r2SCAN meta-GGA gives magnesium orthosilicate (Mg₂SiO₄) [P3̄m1, trigonal] (initially C2/m) a formation energy of -2.90 eV per atom. Experimentally, Mg2SiO4 (olivine, Pnma) has a formation enthalpy of -508.2 kcal/mol (298 K).

DFT (PBE) predicts that ZrTi₃O₈ [C222, orthorhombic] (remark: doubtful: it includes the strain energy of another functional's geometry) has a formation energy of -3.11 eV per atom.

DFT (PBE) gives MnFeNi₆ [P4/mmm, tetragonal] (remark: doubtful: it includes the strain energy of another functional's geometry) a formation energy of -0.09 eV per atom.

DFT (PBEsol) gives LaAlSi [I41md] a formation energy of -0.71 eV per atom.

SevenNet-0 (machine-learned potential) gives HfSnGe₂O₈ [Cmmm, orthorhombic] a formation energy of -2.09 eV per atom.

revTPSS predicts that Sr3Co2O5Cl2 [I4/mmm] (remark: doubtful: it includes the strain energy of another functional's geometry) has a formation energy of -2.00 eV per atom.

DFT (PBEsol) gives CSiO₄ [P6̄m2, hexagonal] (remark: doubtful: it includes the strain energy of another functional's geometry) a formation energy of -1.71 eV per atom.

SevenNet-0 (machine-learned potential) gives B2 CoAl [Pm-3m] a formation energy of -0.64 eV per atom. Experimentally, CoAl (Pm-3m) has a formation enthalpy of -26.4 kcal/mol (298 K).